Computed values

| formula | symmetry | case | theory | remark | result |
|---|---|---|---|---|---|
| monoclinic hafnia | P21/c | point defect W_i, charge +3, spin 1/2, about C1 symmetry, nucleus: O with 3 Hf at 2.12 to 2.40 Å and 1 W at 2.13 Å, 2.13 Å from the atom with the most spin | hybrid DFT (HSE06) | - | ¹⁷O Fermi contact term -1.59 MHz; A_dip(¹⁷O) (A∥ = A_iso + 2A_dip) -4.03 MHz; oxygen-17 quadrupole coupling constant (QCC) -3.95 MHz; electric field gradient asymmetry parameter 0.79; Voronoi atomic spin population ρ 0.031 electrons; PAW-sphere p spin population of the atom 0.010 electrons |
| ferroelectric t-KNbO3(001) (P4mm) between (001)-oriented platinum plates with no voltage across them | - | 17 cation planes thick, ending in KO, fcc Pt strained to fit the film, abrupt single-domain model, planes counted from the interface that the polarization points away from | r²SCAN+rVV10 | not checked against measurements | N(EF) in cation plane 1 0.026 per eV per cation; N(EF) in cation plane 2 0.028 per eV per cation; N(EF) in cation plane 3 0.00095 per eV per cation; N(EF) in cation plane 4 0.0019 per eV per cation; N(EF) in cation plane 5 3.2e-05 per eV per cation; N(EF) in cation plane 6 0.00017 per eV per cation |
| amorphous 3:1:2 indium-gallium-zinc oxide | - | Zn atom (neighbours O at 1.95, 1.97, 2.06 and 2.10 Å; nearest metal In at 2.94 Å; 4.24 Å from the defect) at interstitial H (charge 0; as H on metal; nearest metals Zn at 1.8 Å, In at 2.3 Å, In at 2.8 Å, Zn at 3.0 Å and Ga at 3.1 Å) | HSE06 on r²SCAN geometries | a learned potential made the glass; the structure isn't a minimum in HSE06; the isotropic part lacks core polarization; this form is never the stable one in HSE06 | isotropic value of the ⁶⁷Zn hyperfine A tensor 7.1 MHz; smallest-magnitude principal value of the ⁶⁷Zn hyperfine tensor 6.3 MHz; ⁶⁷Zn hyperfine principal value (intermediate in magnitude) 6.5 MHz; ⁶⁷Zn hyperfine coupling Azz (largest-magnitude principal value) 8.5 MHz |
| amorphous Ta2O5 surface bearing 4.7 OH groups per nm² | - | reaction O-H* + Ru(tmm)(CO)3 → O-Ru(CO)3(tmm·H)* (Ru(tmm)(CO)3 = tricarbonyl(trimethylenemethane)ruthenium) at a full inhibitor layer of trimethoxy(propyl)silane (bound by Si(nPr)(OMe)3 + H* → SiC5H13O2* + CH4O; 1.6 per nm²), 1.27 nm² surface unit cell, gas-phase pressure of 10 Pa | transition-state theory on optB88-vdW//r²SCAN+rVV10 | not checked against measurements; a higher saddle may lie on the way; an unconfirmed saddle; one patch of a glass that a learned potential made; the product can fall back, so it assumes a further step that takes 1 s; the slab has a lower form; with estimated vibrations | log10 of the net turnover frequency in s⁻¹ at 150 °C, neglecting competing reactions -7.7; log10 of the net turnover frequency in s⁻¹ at 250 °C, neglecting competing reactions -7.7; log10 of the net turnover frequency in s⁻¹ at 350 °C, neglecting competing reactions -8.7 |
| amorphous Si3N4 with 4.3 NH2 and 4.3 NH per nm² | - | reaction [C2H3O2]* + Hf(NO3)4 → NO3* + [C2H3O2]Hf(NO3)3 at a full inhibitor layer of acetic acid (bound by AcOH + NH2* → C2H3O2* + NH3; 4.3 per nm²), 1.16 nm² cell | ωB97M-V//r²SCAN+rVV10 | not checked against measurements; its edge-sharing tetrahedra may be unusually reactive; one patch of a glass that a learned potential made; the slab has a lower form | ΔE_rxn (separated reactants → separated products) 1.00 eV |
| Cd-substituted polar orthorhombic ZrO2 with Cd on 3.12% of cation sites and 1.56% of the O sites vacant to compensate it | - | zero stress, single Zr31CdO63 SQS, single domain, axis 1 ∥ long axis, axis 3 ∥ P (fluorite reference) | DFT (LDA) | not checked against measurements | piezoelectric coefficient e33 -1.59 C m⁻²; piezoelectric coefficient e31 -0.94 C m⁻²; piezoelectric coefficient e32 -1.68 C m⁻²; piezoelectric coefficient e15 -0.11 C m⁻²; piezoelectric coefficient e24 0.73 C m⁻² |
| fcc copper | - | diffusion of Cu-site Mn via Cu vacancies, path: the lowest for long-range travel | DFT (r2SCAN) | a rival form or path lies close; the same calculation in PBEsol missed its lab check | ΔP_min, lowest principal value of the transition-state elastic dipole tensor less the orientational average of the ground-state one (P > 0 for expansion) -1.0 eV; ΔP2 (ΔP1 ≤ ΔP2 ≤ ΔP3), principal values of the saddle-point elastic dipole minus the orientation-averaged ground-state dipole, positive = expansive 0.2 eV; largest eigenvalue of ΔPij = Pij(saddle) − ⟨Pij(ground state)⟩ averaged over orientations (positive for lattice expansion) 5.9 eV |
| amorphous 2:1:3 indium-gallium-zinc oxide | - | Zn atom (neighbours O at 1.85, 1.95 and 2.01 Å; nearest metal Zn at 3.03 Å; 3.72 Å from the defect) at an O vacancy holding one H (charge 0; as H on metal; the missing O was bonded to 3 In and 1 Zn; nearest metals In at 2.0 Å, In at 2.1 Å, Zn at 2.4 Å, Zn at 3.2 Å and Zn at 3.2 Å) | DFT (r2SCAN) | not checked against measurements; a learned potential made the glass; it may ionize in a larger cell; the isotropic part lacks core polarization; this form is never the stable one in HSE06 | isotropic value of the ⁶⁷Zn hyperfine A tensor 132 MHz; smallest-magnitude principal value of the ⁶⁷Zn hyperfine tensor 123 MHz; ⁶⁷Zn hyperfine principal value (intermediate in magnitude) 128 MHz; ⁶⁷Zn hyperfine coupling Azz (largest-magnitude principal value) 145 MHz |
| amorphous 1:3:2 indium-gallium-zinc oxide | - | O atom (neighbours Ga at 1.86 Å (which has 4 O), Ga at 1.88 Å (4 O), Ga at 2.20 Å (4 O); 2.91 Å from the defect) at an O vacancy holding one H (charge +1; as H on metal; the missing O was bonded to 1 In, 1 Ga and 1 Zn; nearest metals Zn at 1.7 Å, Ga at 2.0 Å, In at 2.6 Å, Ga at 3.1 Å and Ga at 3.2 Å) | LAK on r²SCAN geometries | such values missed their lab check; a learned potential made the glass | ¹⁷O QCC (C_Q) 4.00 MHz; quadrupolar asymmetry parameter ηQ 0.59 |
| aqueous cleavage of the Si-H bond of Si(NH2)3-H (a cluster model of hydrogen-rich nitride or polysilazane) by OH⁻ | - | 3 additional explicit waters, etchant concentration 1 mol/L, associative mechanism, alternative to the lowest-energy path located | r²SCAN-D4/SMD//B3LYP-D4 | this method missed its lab check | Gibbs free energy of activation ΔG‡ at 25 °C for the greatest climb from the reactants or any previously reached minimum 55.2 kJ mol⁻¹ |
| amorphous SiO2 surface bearing 4.1 OH groups per nm² | - | reaction O-H* + ZrCl4 → O-ZrCl3* + HCl at a full inhibitor layer of (dimethylamino)trimethylsilane (bound by SiMe3(NMe2) + H* → SiC3H9* + C2H7N; 2.8 per nm²), 1.45 nm² surface unit cell, gas-phase pressure of 10 Pa | transition-state theory on optB88-vdW//r²SCAN+rVV10 | not checked against measurements; one patch of a glass that a learned potential made; the slab has a lower form; with estimated vibrations | Ea(from adsorbed state, 250 °C) in the Arrhenius rate law 1.14 eV; lg(k/s⁻¹) for the reaction starting from the adsorbed state, 250 °C 0.1; base-10 logarithm of the reverse rate coefficient in s⁻¹ at 250 °C 10.7; log10 of the reaction probability per impingement at T = 250 °C -10.7 |
| the reaction CO* → C* + O* on Si-terminated CoSi2(111) precovered with 3.6 CO per nm² | - | 1.12 nm² cell | rev-vdW-DF2 | - | length of the breaking C-O bond in the transition state 2.82 angstrom; ν‡ (magnitude of the imaginary frequency, fixed slab) 12 cm^-1; Bader charge on the adsorbate in the transition state (net) -2.95 e; ZPVE correction to the forward barrier height -0.05 eV |